Computed values

Compound & Space group & Case & Functional & Remark & Result \\
\hline
zinc-blende indium phosphide & - & Be replacing In adjacent to O replacing P ($\mathrm{Be_{In}}$–$\mathrm{O_{P}}$), charge 0, C3v symmetry, local vibrational mode: the 2nd highest of 8, 2-fold degenerate & PBEsol at r²SCAN's lattice & - & harmonic wavenumber for a supercell of 64 lattice sites with single-k-point sampling 396 1/cm \\
molybdenite (molybdenum disulphide) & P6$_{3}$/mmc & C replacing S adjacent to Cl replacing S ($\mathrm{C_{S}}$–$\mathrm{Cl_{S}}$), 2H polytype, at the measured lattice, charge +1, C3v symmetry, local vibrational mode: the 2nd highest of 2, 2-fold degenerate & GGA-PBEsol & - & mode frequency (harmonic) 616 1/cm \\
pristine Mo(110) slab & - & band of the antisymmetric deformation of CH3 bonded to Mo and Si (mixed with the umbrella of CH3 bonded to Mo and Si; the lower in wavenumber of 2 such; one mode per cell) at the reacting site before the step Cl* + SiMe3* → SiMe3Cl (earlier: SiMe3Cl dissociates at its bond to Cl), 1.1 nm² surface cell & rev-vdW-DF2 & such values missed their lab check in r2SCAN+rVV10 & harmonic normal-mode frequency 1268 1/cm \\
otherwise H-passivated (110) surface of Si & - & band of the bend of SiH bonded to Ge and two Si (2 modes per cell) at the reacting site after the step SiH2Cl2(g) → SiH2Cl* + Cl* (at two bonded surface atoms (bare Si and bare Ge)), 1.3 nm² surface cell & r²SCAN+rVV10 & the product may have lower forms & intensity-weighted mean harmonic frequency 628 1/cm; ν̃_harm with H replaced by ²H 470 1/cm \\
α-cristobalite SiO2(101) with 4.9 single silanols per nm² & - & band of the symmetric Si-C stretch of CH3 bonded to Si (mixed with the Si-O stretch of O bonded to C and Si; motion of the slab's own bonds; one mode per cell) at the reacting site after the step O-H* + SiMe3(OMe) → O-SiMe2(OMe)* + CH4, 1.6 nm² cell & rev-vdW-DF2 & such values missed their lab check in r2SCAN+rVV10; the product may have lower forms; less sure, as it couples to atoms that were held & harmonic normal-mode frequency 575 1/cm \\
HfZrO$_{4}$ (HZO) & Pc & C replacing O adjacent to W replacing Hf ($\mathrm{C_{O}}$–$\mathrm{W_{Hf}}$), polar orthorhombic phase, Hf and Zr in alternate (001) planes, charge 0, at a 3-fold site of O, C1 symmetry, local vibrational mode: the only one, mainly a stretch of W-C & PBEsol at r²SCAN's lattice & its lab check passed, but had no case like this & mode frequency (harmonic) 1045 1/cm \\
pristine Ru(0001) slab & - & band of the Ru-C stretch of CH bonded to two C and Ru (mixed with the skeletal bend at CH bonded to two C and Ru; the higher in wavenumber of 2 such; one mode per cell) at the reacting site after the step RuCp2 → Ru(C5H5)* + C5H5*, 1.0 nm² surface cell & rev-vdW-DF2 & such values missed their lab check in r2SCAN+rVV10; the product may have lower forms & harmonic normal-mode frequency 383 1/cm \\
wurtzite gallium nitride & - & B replacing Ga adjacent to Be replacing Ga ($\mathrm{B_{Ga}}$–$\mathrm{Be_{Ga}}$), charge 0, Cs symmetry, local vibrational mode: the 11th highest of 11, in a phonon gap & r²SCAN & its lab check passed, but had no case like this & mode frequency (harmonic) 359 1/cm; harmonic LVM frequency for ¹⁰B instead of ¹¹B at the defect B site 361 1/cm; harmonic wavenumber after ¹⁴N → ¹⁵N isotope substitution at an N site 1.60 Å from the defect B atom 353 1/cm \\
bare Ir(111) & - & band of the in-plane vibration of H bonded to three Ir (the lower in wavenumber of 2 such; one mode per cell) at the reacting site after the step Me* → CH2* + H* (earlier: Me is adsorbed alone), 1.0 nm² cell & r²SCAN+rVV10 & such values missed their lab check in r2SCAN+rVV10; other bonds also changed, which the equation doesn't show; the product may have lower forms & harmonic normal-mode frequency 603 1/cm; ν̃_harm with H replaced by ²H 427 1/cm \\
4H-silicon carbide & P6$_{3}$mc & vanadium replacing Si adjacent to a H interstitial, 4H polytype, charge -1, nearly C3v symmetry, local vibrational mode: the 3rd highest of 3 & r²SCAN & - & mode frequency (harmonic) 1216 1/cm \\
hydroxylated (001) surface of monoclinic HfO$_{2}$ with 7.6 bridging OH groups per nm² & - & band of the O-H stretch of hydrogen-bonded OH bonded to two Hf (one mode per cell) at the reacting site after the step O-H* + O-MoO2Cl* → (O)2MoO2* + HCl (earlier: MoO2Cl2 binds at O-H and loses Cl as HCl), 1.1 nm² surface cell & rev-vdW-DF2 & such values missed their lab check in r2SCAN+rVV10; the product may have lower forms & harmonic normal-mode frequency 2784 1/cm \\
hydroxylated (0001) surface of α-Al$_{2}$O$_{3}$ at a bridging OH coverage of 15.3 nm⁻² & - & band of the C-C stretch of CH bonded to two C (mixed with the antisymmetric deformation of CH3 bonded to C; bend of CH bonded to two C; the lower in wavenumber of 2 such; one mode per cell) at the reacting site after the step O-H* + Hf(MeCp)2Me(OMe) → O-Hf(MeCp)2(OMe)* + CH4, 1.4 nm² surface cell & rev-vdW-DF2 & such values missed their lab check in r2SCAN+rVV10; the product may have lower forms & harmonic normal-mode frequency 1414 1/cm \\